GFN1-xTB (tight binding) gives HfSi5N8 in Pm (remark: doubtful) a conduction-band effective mass of 6.49 m_0. DFT-PBEsol predicts that SrAl2SnO6 in I-42m has a conduction-band effective mass of 0.31 m_0. DFT-PBE predicts that perovskite potassium trifluorozincate has a conduction-band effective mass of 0.44 m_0. DFT-r2SCAN gives GaInAs2 in Pmn2_1, orthorhombic a conduction-band effective mass of 0.03 m_0. DFT-PBEsol gives TiHfSr2O6 in Pmm2, orthorhombic (+3% biaxial strain in (001), no Poisson relaxation) a conduction-band effective mass of 1.89 m_0. DFT-PBEsol gives trilithium vanadate (Li3VO4) in Pmn2_1, orthorhombic (at 3 gigapascals) (remark: doubtful) a conduction-band effective mass of 7.31 m_0. DFT-PBEsol gives SnZrMg4O8 in P2/m, monoclinic (ε_biax = +4.5% in the (001) plane) a conduction-band effective mass of 0.37 m_0. DFT-PBEsol predicts that ZrY2SiO7 in Cm, monoclinic has a conduction-band effective mass of 0.49 m_0. PBEsol+D3(BJ) gives Li2AlInTe4 in I-4 (remark: doubtful) a conduction-band effective mass of 0.24 m_0. DFT-r2SCAN gives CdSnSi2O6 in C2/c (-2.4% biaxial strain in the (001) plane) a conduction-band effective mass of 1.96 m_0. optB88-vdW predicts that AlGaIn2O6 in P-6m2, hexagonal (uniaxial ε_[0001] = +2.4%, ε⊥ = 0) has a conduction-band effective mass of 0.23 m_0. r2SCAN+rVV10 gives TaLaPb2O6 in Pmm2, orthorhombic a conduction-band effective mass of 0.42 m_0. DFT-r2SCAN predicts that orthorhombic TiLa2O5 has a conduction-band effective mass of 2.18 m_0. DFT-PBE gives ZnCdS2 in P3m1, trigonal (ε_biax = +2.4% in the (10-10) plane) a conduction-band effective mass of 0.14 m_0. DFT-PBEsol predicts that GeSiO4 in P-6m2, hexagonal has a conduction-band effective mass of 0.51 m_0. DFT-r2SCAN predicts that Na2TaNbO6 in C2 (remark: doubtful) has a conduction-band effective mass of 3.16 m_0. mBJ gives LaYIn2O6 in P3m1 a conduction-band effective mass of 0.48 m_0. DFT-PBEsol predicts that BiMgSbSe4 in C2/m, monoclinic (+2% [100] uniaxial strain) (remark: doubtful: the differences between the cells may be largely numerical noise or rounding) has a conduction-band effective mass of 0.27 m_0. DFT-PBE gives cubic perovskite lead metastannate a conduction-band effective mass of 0.23 m_0. PBE+D3(BJ) gives AlGa4PAs4 in I-4m2, tetragonal a conduction-band effective mass of 0.07 m_0. DFT-PBE predicts that Cd4SSeTe2 in Pm (at 2 GPa) has a conduction-band effective mass of 0.06 m_0. DFT-PBE gives InGa3Al2P6 in Cm a conduction-band effective mass of 0.13 m_0. mBJ gives GeSi2O6 in C2, monoclinic a conduction-band effective mass of 0.64 m_0. DFT (LDA) gives PbGeO2 in Cm (at 2 GPa) a conduction-band effective mass of 0.44 m_0.